Computed values

r2SCAN+rVV10 with HSE06 band edges run on tetragonal Ca4As2O(001) deposited on tetragonal AgYTe2(001) finished: valence band step from AgYTe2 to Ca4As2O = 0.473 eV, conduction band step from AgYTe2 to Ca4As2O = 0.895 eV
r2SCAN+rVV10 with HSE06 band edges run on c-BN(110) deposited on rhombohedral AgScO2(0001) finished: valence band step from AgScO2 to BN = -2.53 eV, conduction band step from AgScO2 to BN = -0.264 eV
r2SCAN+rVV10 run on 2D heterostructure ZrNBr/MoS2 finished: binding energy per unit area = 15.4 meV/Å^2, d_interlayer = 3.47 Å, interface dipole energy = -0.0680 eV
r2SCAN+rVV10 run on hexagonal Pd2Si(11-21)/monoclinic Te2O5(001) finished: shortest interfacial contact distance = 1.68 Å, interface dipole potential = -0.419 eV
r2SCAN+rVV10 run on delafossite CuCrO2(1-102)/cubic CaS(100) finished: interface separation energy = 0.672 J/m², shortest interfacial contact distance = 2.27 Å, interface dipole potential = 0.798 eV
HSE06 with spin–orbit coupling run on ZnO/Zn0.9375Cd0.0625O heterostructure, (0001) orientation, at the in-plane lattice constant of ZnO finished: conduction band step from ZnO to Zn0.9375Cd0.0625O = -0.147 eV, calculated band gap E_g of ZnO = 2.47 eV, calculated band gap E_g of Zn0.9375Cd0.0625O = 2.29 eV
r2SCAN+rVV10 with HSE06 band edges run on C2/m In2Si2O7(010) on Fd-3m Si(111), fit 3 finished: valence band step from Si to In2Si2O7 = -3.63 eV, conduction band step from Si to In2Si2O7 = 0.0340 eV
r2SCAN+rVV10 run on fcc Pt(100)/orthorhombic CoAsS(010) (remark: this method failed a lab check: work of separation) finished: interface separation energy = 2.66 J/m²
r2SCAN+rVV10 with HSE06 band edges run on Fm-3m Na2Se(110) on Pnma Ca3AsN(100) finished: valence band step from Ca3AsN to Na2Se = -3.32 eV, conduction band step from Ca3AsN to Na2Se = -2.01 eV
r2SCAN+rVV10 with HSE06 band edges run on film of L21 Co2FeAl(100) on orthorhombic AgCuS(010) (remark: this method failed a lab check: a barrier's change between two metals on one substrate) finished: n-type Schottky barrier = 0.378 eV, p-type Schottky barrier = 0.751 eV
r2SCAN+rVV10 with HSE06 band edges run on cubic CaO(100) deposited on α-Cr2O3(10-11) finished: valence band step from Cr2O3 to CaO = -1.13 eV, conduction band step from Cr2O3 to CaO = -0.361 eV
r2SCAN+rVV10 run on tetragonal PrOBr(001)/cubic BaSnO3(100) finished: interface separation energy = 0.457 J/m², shortest interfacial contact distance = 2.90 Å, interface dipole potential = -1.12 eV
r2SCAN+rVV10 with HSE06 band edges run on Fm-3m Al(100) on Cmc21 BaMgF4(010) (remark: this method failed a lab check: a barrier's change between two metals on one substrate) finished: n-type Schottky barrier = 2.36 eV, p-type Schottky barrier = 7.11 eV
r2SCAN+rVV10 run on tetragonal Ag2BaGeS4(001)/monoclinic ZrO2(11-1) finished: interface separation energy = 0.534 J/m², shortest interfacial contact distance = 2.34 Å, interface dipole potential = 0.0359 eV
r2SCAN+rVV10 with HSE06 band edges run on 2D heterostructure HfSe2/W0.5Mo0.5S2 (remark: this method failed a lab check: barrier for holes) finished: valence band step from HfSe2 to W0.5Mo0.5S2 = -0.181 eV
HSE06 with r2SCAN's spin-orbit shift run on ZrSe2 on PtSTe (remark: unreliable, as it has next to no gap) finished: calculated band gap E_g of PtSTe = 1.23 eV, calculated band gap E_g of ZrSe2 = 1.08 eV
r2SCAN+rVV10 with HSE06 band edges run on film of TiSi2(010) [Cmcm] on rock-salt LiF(100) (remark: this method failed a lab check: a barrier's change between two metals on one substrate) finished: n-type Schottky barrier = 4.40 eV, p-type Schottky barrier = 7.45 eV
r2SCAN+rVV10 run on cubic HfRu(110)/rhombohedral Ga7Te10(01-12) (remark: this method failed a lab check: work of separation) finished: interface separation energy = 2.09 J/m²
r2SCAN+rVV10 with HSE06 band edges run on Ru(11-20)/single-layer HfS2 (remark: the sheet didn't stay whole; this method failed a lab check: a barrier's change between two contacts, against spectra) finished: n-type Schottky barrier = 0.588 eV, p-type Schottky barrier = 1.46 eV
r2SCAN+rVV10 run on Fm-3m LaS(100) on P4/mmm CoPt(001) finished: interface separation energy = 2.63 J/m², shortest interfacial contact distance = 2.81 Å, Φ(LaS) − Φ(CoPt) = -3.27 eV
r2SCAN+rVV10 run on F-43m SiC(110) on F-43m SiGe(110) finished: interface separation energy = 2.90 J/m², shortest interfacial contact distance = 1.88 Å, interface dipole potential = -0.0551 eV
r2SCAN+rVV10 run on C15 YPt2(110)/trigonal Er2O2Se(01-11) finished: shortest interfacial contact distance = 2.17 Å, interface dipole potential = 0.899 eV
r2SCAN+rVV10 run on rhombohedral Ti5Al2C3(0001)/hexagonal WC(10-10), lattice match 3 finished: interface separation energy = 5.78 J/m², shortest interfacial contact distance = 2.04 Å, Φ(Ti5Al2C3) − Φ(WC) = -0.694 eV
r2SCAN+rVV10 run on fcc Pt(100)/orthorhombic InGaN2(110) [wurtzite (10-10)], lattice match 4 finished: shortest interfacial contact distance = 2.06 Å, interface dipole potential = 1.05 eV
r2SCAN+rVV10 run on fcc Au(110)/tetragonal Pr2O2Te(103) (remark: this method failed a lab check: work of separation) finished: interface separation energy = 1.26 J/m²
r2SCAN+rVV10 run on Pm-3m VRh3(110) on R-3m AgScO2(01-12) (remark: this method failed a lab check: work of separation) finished: interface separation energy = 2.10 J/m²
r2SCAN+rVV10 run on Im-3m Nb(111) on P63/mmc Ru(0001) finished: interface separation energy = 4.60 J/m², shortest interfacial contact distance = 2.50 Å, Φ(Nb) − Φ(Ru) = -1.24 eV
r2SCAN+rVV10 run on Fm-3m BaO(100) on Fm-3m SrO(100) finished: interface separation energy = 0.532 J/m², shortest interfacial contact distance = 2.74 Å, interface dipole potential = -0.120 eV
r2SCAN+rVV10 run on F-43m InP(110) on I4/mmm Na2HgO2(110) finished: interface separation energy = 0.558 J/m², shortest interfacial contact distance = 2.21 Å, interface dipole potential = 2.43 eV
r2SCAN+rVV10 with HSE06 band edges run on I23 Bi12SiO20(110) on F-43m ZnSe(110) finished: valence band step from ZnSe to Bi12SiO20 = -0.833 eV, conduction band step from ZnSe to Bi12SiO20 = 0.195 eV
r2SCAN+rVV10 run on cubic SrS(100)/tetragonal Sr4P2O(001) finished: interface separation energy = 0.498 J/m², shortest interfacial contact distance = 2.98 Å, interface dipole potential = -0.254 eV
r2SCAN+rVV10 run on Fd-3m Ge(111) on Cccm SrGa2Te4(010) finished: interface separation energy = 0.728 J/m², shortest interfacial contact distance = 2.78 Å